Computed values

H_O in cassiterite (SnO2) was studied in r2SCAN with HSE06 band edges (remark: further charges may be stable), where its E_CBM - E(1+/0) equals 0.02 eV. As measured, SnO2 (P42/mnm) has a defect level below the conduction band of 50 meV, or 0.05 eV (single crystal, for H, donor, after exposure to H2).